| Formula | Symmetry | Theory | Bulk modulus B0 [GPa] | expt. |
|---|---|---|---|---|
| LiSc3Te4 | I4/mmm | r2SCAN+rVV10 | 60 | - |
| HfGa | P4/mmm | r2SCAN+rVV10 | 125 | - |
| Cu3AsS4 | P-43m | r2SCAN | 81 | - |
| AlZr4N3 | P63/mmc | r2SCAN | 190 | - |
| Sc2HfS4 | C2/m | r2SCAN+rVV10 | 85 | - |
| TiMoB | Cmcm | r2SCAN | 233 | - |
| La2CuO4 | Cmce | r2SCAN+rVV10 | 141 | bulk modulus 122 GPa (ceramic, corrected to zero porosity) |
| Cs2ZnSnTe4 | I-42m | r2SCAN | 17 | - |
| Tb2SiO4Se | Pbcm | r2SCAN | 121 | - |
| Cu3AlS4 | I-42m | r2SCAN | 89 | - |
| ordered Hf0.5Ti0.5N | R-3m | r2SCAN | 274 | - |
| HfTaC2 | I41/amd | r2SCAN | 293 | - |
| AlGe | Pbca | r2SCAN | 67 | - |
| Sr2Ge2Se5 | P21/c | r2SCAN | 33 | - |
| SmRh3C | Pm-3m | r2SCAN | 208 | - |
| Mn3B2 | P4/mbm | r2SCAN | 248 | - |